First-principles data

Compound; Case; Method; Remark; Result
chlorine-containing 52.2° asymmetric Σ75 boundary with GB planes (3 -4 0) and (2 -11 10) in bcc molybdenum; most stable arrangement found, 5.37 solute atoms per nm²; PBEsol + Landauer transport; "the same calculation in r2SCAN missed its lab check on pure metals' clean boundaries; the solute changed the boundary's structure; a lower structure may exist; may not be converged"; "increase in resistance-area product over the clean boundary 0.477 fΩ m²; ASR (area-specific resistance) 1.38 fΩ m²; mean electron reflectance with the (3 -4 0) grain as the incident side 63.0 %; mean electron reflectance with the (2 -11 10) grain as the incident side 62.4 %; Landauer conductance per unit area 0.4533 ×10¹⁵ S/m²"
interstitial oxygen at an asymmetric 64° grain boundary in hexagonal close-packed ruthenium, boundary planes (8 -9 1 12)/(3 2 -5 -18); number 116 of 159 candidate sites, most stable first, ranked by a machine-learned force field, solute areal density 0.8 nm⁻²; PBEsol + Landauer transport; the same calculation in r2SCAN missed its lab check on pure metals' clean boundaries; "increase in resistance-area product over the clean boundary 0.071 fΩ m²; ASR (area-specific resistance) 0.762 fΩ m²; mean electron reflectance with the (8 -9 1 12) grain as the incident side 55.8 %; mean electron reflectance with the (3 2 -5 -18) grain as the incident side 57.6 %; Landauer conductance per unit area 0.7437 ×10¹⁵ S/m²"
Cl at the [1-10]-tilt Σ11 (113) symmetric grain boundary in fcc Ir; on Ir sites, solute coverage 1.17 atoms/nm²; PBEsol + Landauer transport; "the same calculation in r2SCAN missed its lab check on pure metals' clean boundaries; may not be converged"; "increase in resistance-area product over the clean boundary 0.064 fΩ m²; ASR (area-specific resistance) 0.343 fΩ m²; electron reflection coefficient R (mean) 41.3 %; Landauer conductance per unit area 1.204 ×10¹⁵ S/m²"
B solute at the Cu Σ5(310)[001] STGB (fcc); interstitial solute, areal density 1.24 nm⁻²; r2SCAN + Landauer transport; "this method missed its lab check on pure metals' clean boundaries; may not be converged"; "increase in resistance-area product over the clean boundary 0.020 fΩ m²; ASR (area-specific resistance) 0.172 fΩ m²; electron reflection coefficient R (mean) 16.5 %; Landauer conductance per unit area 0.9563 ×10¹⁵ S/m²"
C at the Σ9 (221)[1-10] symmetric tilt grain boundary in fcc Rh; interstitial solute, areal density 1.15 nm⁻²; LAK + Landauer transport; "the same calculation in r2SCAN missed its lab check on pure metals' clean boundaries; may not be converged"; "increase in resistance-area product over the clean boundary 0.027 fΩ m²; ASR (area-specific resistance) 0.424 fΩ m²; electron reflection coefficient R (mean) 49.1 %; Landauer conductance per unit area 1.158 ×10¹⁵ S/m²"